Simulation summary

Compound; Space group; System; Method; Remark; Result
TaO₂(ClO₂); P2₁, monoclinic; -; r2SCAN+rVV10; -; "lowest optical vibration 48 cm⁻¹; highest vibration at Γ, with the longitudinal shift 960 cm⁻¹; total width of the hyperbolic ranges 588 cm⁻¹; lowest polar vibration 84 cm⁻¹"
MgZn₂TeO₆; R3, rhombohedral; -; r2SCAN, averaged at 300 K; -; mean hole mass 5.592 mₑ
CaPb₂F₆; P6̄2m, hexagonal; -; DFT-r2SCAN; -; formation energy -3.10 eV/atom
CaSeO₂; P1, triclinic; -; DFT-PBEsol; -; rise of pressure for each kelvin at fixed volume and 300 K by PBEsol 1.97 MPa/K
Na₂Be₃Al₂F₁₄; P1, triclinic; -; r2SCAN+rVV10; without LO-TO splitting; highest zone-center phonon 951 cm-1
alpha-ZrNI; Pmmn; -; r2SCAN+D4; -; "hole mass in the lightest direction 0.19 mₑ; hole mass in the heaviest direction 1.75 mₑ; holes' distance to the next band at their edge 0.22 eV; mean electron mass within the layers 0.31 mₑ"
TlIrS₂; R3̄m, rhombohedral; -; r2SCAN+rVV10; -; "density 9.49 g/cm³; cohesive energy 4.47 eV/atom; states at Fermi level 0.063 per eV per atom"
Li₂NiN; P6/mmm, hexagonal; -; DFT-PBEsol; -; magnetic moment 0.00 μB/atom
ScPt; P213; -; DFT-r2SCAN; -; magnetic moment 0.00 μB/atom
RbScO₂; R3̄m, rhombohedral; -; DFT-r2SCAN; -; static dielectric constant 17.3
ScBr₃ (scandium(III) bromide); R3̄, rhombohedral; gap: HSE06; the Bethe-Salpeter equation (on r2SCAN's bands); -; "binding energy of the lowest singlet exciton by the Bethe-Salpeter equation 1.115 eV; height of the first bright exciton above the lowest singlet 155 meV; total oscillator strength of the first bright exciton 4.39 per nm³; best-polarised oscillator strength of the first bright exciton 6.6 per nm³; height of the lowest singlet exciton above the lowest triplet 33.1 meV"
LuSn₂; Cmcm, orthorhombic; -; r2SCAN+rVV10; -; magnetic moment 0.00 μB/atom
TlZnF₃; Pm3̄m, cubic; -; DFT-HSE06; -; "theoretical least direct gap 5.22 eV; theoretical band gap with spin-orbit coupling 4.90 eV"
BaGe₅; Imma, orthorhombic; -; r2SCAN+rVV10, from the Fermi surface; -; mean plasma frequency 4.90 eV
KCd₂As₂; I4/mmm, tetragonal; -; DFT-PBEsol; -; volume 24.6 Å³/atom
Li3CuMnO5; C2/m; -; r2SCAN+U; -; formation energy -1.80 eV/atom